Calculated properties

Crystal, Symmetry, Method, Lattice parameter a [angstrom], Unit cell dimension c [angstrom], Crystallographic density Dx [g/cm3], Average nearest-neighbor distance ⟨dNN⟩ [angstrom], Shortest nearest-neighbor distance [angstrom]
trigonal Ni₃Pd₄Co, P3m1, PBEsol, 2.632, 16.93, 10.80, 2.518, 2.424